DFT results

Q: What does r2SCAN+rVV10 give for amorphous ZrSiAlOx (Zr:Si:Al = 72:21:7) (remark: a learned potential made the glass)?
A: The mass per unit volume is 4.736 g/cm³, the modulus of elasticity in tension is 126 GPa, the mean number of nearest neighbours around a cation is 5.81, the average nearest-neighbor bond length is 2.043 Å and the formation energy per atom is -3.47 eV atom⁻¹.

Task: estimate the r2SCAN+rVV10 result for amorphous SnAlZnHfOx (Sn:Al:Zn:Hf = 56:16:16:12) (remark: a learned potential made the glass).
Answer: mass per unit volume 6.359 g/cm³, modulus of elasticity in tension 125 GPa, mean number of nearest neighbours around a cation 5.48, average nearest-neighbor bond length 2.029 Å and formation energy per atom -2.19 eV atom⁻¹